Simulation summary

formula & space group & system & theory & remark & result \\
\hline
orthorhombic Li$_2$Pt$_5$Zn$_5$ & Cmm2 & (001) in-plane biaxial strain of -1% & PET-MAD-S 1.6 (machine-learned potential) & - & energy relative to the unstrained cell 2.109 meV/atom; mean in-plane stress, positive in tension -2.026 GPa \\
Al2PAs & Cm & - & GFN1-xTB (tight binding) & - & volume 21 Å³ per atom \\
InMgBiH6 & P3m1 & - & r2SCAN & - & mean electron mass 0.50 electron masses \\
cubic Mo$_4$GaSe$_8$ & F$\bar{4}$3m & - & PBE & doubtful: the average over energy may be far from the value at the Fermi level itself, and can even change the other way & density of states within about 0.4 eV of the Fermi level 0.388 states/eV per atom \\